When an unsupported 6-cation-layer (100) slab cleaved from ferroelectric o-HfO2 (Pca21) (polar axis c, 1×2 cell, bare, doped with 1 N for O and 1 F for O per 51 Å² cell, dopants in the second cation layer) is calculated with r2SCAN+rVV10 (remark: not checked against measurements; the doped film is only metastable), the minimum separation d_min between fluorine and nitrogen atoms is 2.87 Å and the mean change in the vectors of bonds distant from the dopant sites is 0.01 Å.